{"compound": "K₂PdCdHgCl₈", "space_group": "Cm, monoclinic", "method": "revPBE0", "remark": "doubtful: it includes the strain energy of another functional's geometry", "E_mix (ref. K₂PdHg₂Cl₈ and K₂PdCd₂Cl₈, both C2/m) [meV per atom]": 6.407}